Compound	Space group	Case	Functional	Remark	Result	expt.
orthorhombic YbSi	No. 63	-	r2SCAN	-	lattice parameter along the a axis 4.492 Å; unit-cell edge length b 10.54 Å; unit cell dimension c 3.870 Å	a = 4.19, c = 3.77 Å (on the paper's own axes)
HfZrTiSiO8	P2	-	PBEsol	-	average electronic part of the relative permittivity 4.758; static refractive index n(0) averaged over directions 2.181	-
rhombohedral TiSiC₂	No. 160	Hf-for-Ti substitution, (0001) biaxial strain ε_∥ = -1% (ordered-cell indexing), 1 of 16 sublattice sites	r²SCAN+rVV10	-	ΔE_sub 0.44 eV	-
orthorhombic FeNi₃B₂(1 1 0) surface	No. 42	d_slab = 5.4 Å	LDA	not the ground state	magnetic moment 0.49 μB/atom	-
trigonal ordered Cd₀.₅Mg₀.₅O	No. 156	neutral Mg antisite on the Cd site, 36-atom simulation cell	PBE	-	average outward movement of the atoms coordinating the defect site -0.193 Å; max. displacement of host atoms 0.231 Å	-
hexagonal Ba₃N	No. 193	La-for-Ba substitution, on 1 of 18 sublattice sites	AM05	doubtful: it includes the strain energy of another functional's geometry	ΔE_sub -0.38 eV	-
scheelite-type barium tungstate	No. 88	-	r2SCAN	-	G_Hill 26.27 GPa; aggregate Young's modulus Y (VRH) 69.26 GPa; second-order elastic constant C11 99.08 GPa; second-order elastic constant C12 57.44 GPa; second-order elastic constant C13 44.29 GPa; second-order elastic constant C33 85.59 GPa	-
orthorhombic Ta₃Hf₄TiSi₈	No. 25	-	PBE	-	electronic DOS in a window of about ±0.4 eV centered on the Fermi energy 0.525 states/eV per atom	-
rhombohedral ordered Hf₀.₅Ti₀.₅C(11-20) surface	No. 166	d_slab = 6.3 Å	LDA	doubtful	electronic DOS in a window of about ±0.2 eV centered on the Fermi energy 0.228 states/eV per atom	-
trigonal ordered In₀.₅Al₀.₅N(11-20) surface	No. 156	d_slab = 6.6 Å	HSE06@PBE	-	electron affinity χ 4.03 eV	-
rhombohedral InGa₃SbP₃	No. 160	-	PBE	doubtful: the gap is so narrow that the bands may be inverted	effective mass of electrons 0.06 m₀	-
tetragonal ordered In₀.₇₅Ga₀.₂₅Te	No. 121	-	HSEsol	-	theoretical E_gap 0.28 eV	-
rutile vanadium dioxide	No. 136	Cl-for-O substitution, on 1 of 16 sublattice sites	PBEsol	doubtful	ΔE_sub 2.51 eV	-
hexagonal FeCo₂(11-20) surface	No. 187	d_slab = 6.1 Å	PBEsol	-	specific surface energy 2.70 J m⁻²	-
orthorhombic ZnCd₃SSeTe₂	No. 25	-	PBE	-	E_f -0.52 eV/atom	-
triclinic Rb₂H₄ZnCdO₂I₆	No. 1	-	PBEsol	-	ρ 4.086 g/cm^3; ⟨d_NN⟩ 2.045 Å; lattice parameter along the a axis 7.419 Å; unit-cell edge length b 7.469 Å; unit cell dimension c 8.420 Å; Cd–neighbour distance averaged over the 4 closest atoms 2.789 Å	-
trigonal ordered Hf₀.₅Zr₀.₅S₂	No. 164	Nb-for-Zr substitution, on 1 of 9 sublattice sites	PBE+D3(BJ)	-	lattice parameter along the a axis 3.606 Å; unit cell dimension c 11.48 Å; average distance from the dopant site to its 6 nearest neighbors 2.484 Å; atomic volume change ΔΩ/Ω_0 -1.043 %	-
costibite CoSbS	Pmn21	Bi substituting for Sb, 1 in 8	PBEsol	-	lattice parameter along the a axis 3.586 Å; unit-cell edge length b 4.808 Å; unit cell dimension c 5.773 Å; average distance from the dopant site to its 4 nearest neighbors 2.555 Å; atomic volume change ΔΩ/Ω_0 0.924 %	-
monoclinic magnesium metasilicate (MgSiO₃)	No. 12	Sb-for-Mg substitution, doped with 16.7% antimony	PBEsol	-	lattice parameter along the a axis 12.44 Å; unit-cell edge length b 2.831 Å; unit cell dimension c 6.053 Å; average distance from the dopant site to its 6 nearest neighbors 2.345 Å; atomic volume change ΔΩ/Ω_0 10.37 %	-
Ni2ZnGa	P4/mmm	(110) surface, 4.0 Å film	r2SCAN	-	work function 4.68 eV	-
zircon-type yttrium orthovanadate	-	neutral H interstitial, 36-atom simulation cell	r2SCAN	-	max. displacement of host atoms 0.434 Å	-
rhombohedral gallium(II) sulfide (GaS)	No. 166	freestanding sheet, 1 ML	HSE06@PBE	-	ionization potential (IP) 6.78 eV	GaS (P63/mmc): ionisation energy 6.5 eV
orthorhombic CoNiGeSi(0 1 0) surface	No. 26	d_slab = 11.6 Å	PET-OMat-S (machine-learned potential)	-	specific surface energy 1.88 J m⁻²	-
trigonal ordered Si₀.₅Ge₀.₅	No. 164	neutral Ge antisite on the Si site (next to 4 Si), 32-atom supercell at -1.2% (0001) epitaxial strain	PBEsol	-	average outward movement of the atoms coordinating the defect site 0.034 Å; max. displacement of host atoms 0.043 Å	-